Calculated properties

A film with its surfaces parallel to the (001) planes of Zn3Hf2 (thickness ≈ 8 Å, In substituted for the outermost Zn) was studied in r2SCAN meta-GGA, where its mean density of states in a window of roughly ±0.2 eV centred on EF equals 0.579 states/eV per atom.